DFT results

Si_2O≡Si• center near the interface in model 2 of HfO<sub>2</sub>/SiO<sub>2</sub> on Si(001), 0.6 Å inside the Si from interface 1, where its top (001) surface meets SiO<sub>2</sub> by HSE06 hybrid DFT (remark: one site in one model; this method failed its lab check) -> vertical charge transition level above the Si VBM (charge +1 → 0) 0.75 eV, Franck-Condon relaxation energy in charge state 0 after the vertical transition from +1 0.50 eV, mass-weighted distortion ΔQ (+1/0) 3.7 amu^½ Å
V_Si near the SiO<sub>2</sub>/Si(001) interface, model 3, 2.0 Å into Si from interface 2, 4-fold Si-coordinated site by HSE06 hybrid DFT (remark: one site in one model; one charge is only metastable; the defect moves or rebonds away from this site; includes a wider rearrangement of the stack; not converged with the cell's size; this method missed its lab check) -> vertical charge transition level above the Si VBM (charge -2 → -1) 1.06 eV, Franck-Condon relaxation energy in charge state -1 after the vertical transition from -2 0.39 eV, mass-weighted distortion ΔQ (-1/-2) 2.7 amu^½ Å
silicon vacancy close to the Si(001)/Si<sub>3</sub>N<sub>4</sub> interface, 5.5 Å into Si from interface 2, 4-fold Si-coordinated site by HSE06 hybrid DFT (remark: one site in one model; one charge is only metastable; this method missed its lab check) -> vertical charge transition level above the Si VBM (charge -1 → -2) 1.52 eV, Franck-Condon relaxation energy in charge state -2 after the vertical transition from -1 0.22 eV, vertical charge transition level above the Si VBM (charge -2 → -1) 0.93 eV, Franck-Condon relaxation energy in charge state -1 after the vertical transition from -2 0.37 eV, mass-weighted distortion ΔQ (-1/-2) 3.9 amu^½ Å
N(Si)2 dangling-bond defect near the Si(001)/Si<sub>4</sub>O<sub>5</sub>N<sub>2</sub> interface, a-Si<sub>4</sub>O<sub>5</sub>N<sub>2</sub> side of interface 2, d = 3.7 Å by HSE06 hybrid DFT (remark: one site in one model; one charge is only metastable; this method missed its lab check) -> vertical charge transition level above the Si VBM (charge 0 → -1) 1.02 eV, Franck-Condon relaxation energy in charge state -1 after the vertical transition from 0 1.07 eV, mass-weighted distortion ΔQ (0/-1) 1.5 amu^½ Å